formula	system	method	remark	quadrupole coupling C_Q of ¹⁷O [MHz]
InGaZnO4 (amorphous, low density, 5.53 g/cm³)	O atom (bonded to 2 Ga and 1 Zn; 3.09 Å from the defect) at interstitial H (charge -1; as a hydroxyl; nearest metals Ga at 2.4 Å, Zn at 2.5 Å, Zn at 2.5 Å, Zn at 2.9 Å and Ga at 3.1 Å)	LAK on r2SCAN geometries	such values missed their lab check; a learned potential made the glass; it may ionize in a larger cell; metals trap two of the electrons, and in HSE06 such forms are almost never as stable as charge +1; includes a lasting rearrangement of the glass	3.86